Al2O3 (amorphous, 7.2 surface OH per nm²), Nb atom (bonded to 5 Cl, and to O of the surface) of intact adsorbed NbCl5, adsorbate coverage of 0.90 per nm² by PBEsol ΔSCF on r2SCAN+rVV10 geometries (remark: its lab check passed, but had no case like this; one small patch, and a learned potential made the glass; the surface is metastable, as it has a lower form; its calibration, in a metal, may not carry over; less sure, as electrons probably drifted into a level that the hole pulls down; less sure for a transition metal in a compound) -> core-level Nb 3d5/2 binding energy (from the vacuum level of the adsorbate-free surface, calibrated to one measured line) 212.36 eV
Si-O bond breaking by HF(aq) plus H3O⁺(aq) in SiO2 modeled as a SiF3-OSiH3 cluster, 3 extra explicit H2O, [preassociated etchant] = 1 M, associative mechanism by ωB97M-V/SMD//B3LYP-D4 (remark: this method missed its lab check) -> electronic energy of the product complex relative to the separated reactants -43.6 kJ/mol
a-In-Ga-O (cation ratio In:Ga = 1:2), metal with a share of the trapped electrons at interstitial H (charge -1; with two electrons trapped on metals) by r2SCAN (remark: such values missed their lab check, which had only other elements; a learned potential made the glass; some sites may ionize in a larger cell; most sites include a lasting rearrangement of the glass; most sites are probably less stable than at charge +1) -> size of the quadrupole coupling C_Q of ¹¹⁵In (mean over the 3 sites where it's bonded to 5 O) 193 MHz
the reaction cod* → cyclo[CH2CH2CHCHCH2CHCHCH]* + H* on Al-terminated θ-CuAl2(001), cod: 1,5-cyclooctadiene by RPBE//rev-vdW-DF2 -> activation barrier from the adsorbed reactant 1.48 eV, energy of the transition state relative to the gas-phase reactant 1.20 eV
amorphous MoO3 with 4.1 OH per nm² (a model of molybdenum's native oxide), reaction O-H* + Ru(C6H6)(chd) → O-Ru(C6H6)(chd·H)* (Ru(C6H6)(chd) = (benzene)(1,3-cyclohexadiene)ruthenium), 1.46 nm² cell, gas at 10 Pa by transition-state theory on HSE06-D3(BJ)//r2SCAN+rVV10 (remark: r2SCAN+rVV10 missed its lab check on sticking probabilities; a lower path may exist; from a constrained structure, not a true saddle; its electronic state is in doubt; one patch of a glass that a learned potential made; the product can fall back, so it assumes a further step that takes 1 s; with estimated vibrations) -> log10 of the net rate per site in s⁻¹, ignoring competing reactions (150 °C) -4.5, log10 of the net rate per site in s⁻¹, ignoring competing reactions (250 °C) -1.5, log10 of the net rate per site in s⁻¹, ignoring competing reactions (350 °C) -2.2, log10 of the net rate per site in s⁻¹, ignoring competing reactions (450 °C) -3.9
gas-phase reaction CH3C(CH3)C(CH3)CH3 → CH3C(CH3)CCH3 + CH3 by a collision-limit estimate on ωB97M(2)//PBE0-D3(BJ) with Lindemann falloff (remark: not checked against measurements) -> log10 of an upper bound on the rate constant in s⁻¹ (300 °C, in 100 Pa of N2) -17.8
elementary step *MoO2Br2 + *SiH3 → *MoO2Br + *SiH3Br on the Mo(111) surface by optB88-vdW//rev-vdW-DF2 (remark: this method puts whole depositions too far uphill) -> reaction energy (each species adsorbed separately) 1.40 eV
4H-carborundum, interstitial H atom adjacent to P incorporated on the Si sublattice, at the k site of the Si sublattice, magnetization 0 μB (charge state +2) and 1 μB (charge state +1), metastable geometry in charge state +1 by DD-r2SCAN (remark: one charge is never the lowest (negative U); it has rearranged away from the named sites; the pair isn't bound at some charges) -> transition level above valence band (+2/+1) 2.30 eV, transition level below conduction band (+2/+1) 1.21 eV